Computed values

compound & symmetry & system & theory & result \\
\hline
(001)-oriented CrAsSe surface & No. 198 & 12.1 Å thick & PBEsol & average nearest-neighbor distance ⟨d$_{NN}$⟩ 2.443 Å; height difference between the highest and lowest nuclei in the film 10.41 Å; minimum atomic pair distance r$_{min}$ 2.406 Å \\
(100)-oriented ZrSnO$_4$ surface & No. 119 & 9.9 Å thick & HSE06 & calculated minimum direct band gap 4.189 eV \\